| formula | system | functional | remark | result |
|---|---|---|---|---|
| clean (2 × 1) Si(001) surface | band of the symmetric Si-H stretch of SiH3 bonded to Ge (one mode per cell) at the reacting site after the step SiH4(g) → SiH3* + H* (at neighbouring atoms of two dimers in one row (bare Si and bare Ge)), supercell cross-section 2.4 nm² | r²SCAN+rVV10 | the product may have lower forms | mean length of the stretching bonds 1.483 Å; Cartesian force constant between the bond's two atoms (along the bond) 16.9 eV/Å² |
| α-cristobalite SiO2(101) with 4.9 single silanols per nm² | band of the O-H stretch of hydrogen-bonded OH bonded to Si (one mode per cell) at the reacting site after the step O-HfCl3* + H2O → O-HfCl2(OH)* + HCl (earlier: HfCl4 binds at O-H and loses Cl as HCl), 1.6 nm² cell | rev-vdW-DF2 | the product may have lower forms | mean length of the stretching bonds 0.991 Å |